Computed values

compound & space group & case & functional & remark & result \\
\hline
VMgBiO$_{5}$ & P2$_{1}$/c & substitutional F impurity at the O site, Wyckoff 4e, x = 0.24, y = 0.03, z = 0.98 & r2SCAN with HSE06 band edges & further charges may be stable & zero-phonon line (ZPL) for hole capture at q = 0 3.07 eV; reorganization energy for hole capture by the q = 0 defect 1.06 eV; mean phonon energy of the q → q + 1 hole-capture transition with q = 0 65 meV; lower bound on the Huang–Rhys factor S for hole capture in charge state 0 16.3; classical hole capture barrier (q = 0) 0.94 eV; peak photon energy emitted if hole capture by the 0 charge state is radiative 2.00 eV \\
Sr3ZnPdO6 & R-3c & O vacancy & r2SCAN with HSE06 band edges & - & ZPL (e⁻ capture at q = +1) 2.08 eV; relaxation energy E$_{rel}$ (electron capture, initial charge +1) 0.88 eV; ⟨ħω⟩ (e⁻ capture, initial q = +1) 46 meV; lower limit on the Huang–Rhys factor for electron capture by a center of charge +1 19.2; classical nonradiative multiphonon (NMP) barrier for electron capture in charge state +1 0.41 eV; luminescence peak if a centre of charge +1 captures an electron radiatively 1.20 eV \\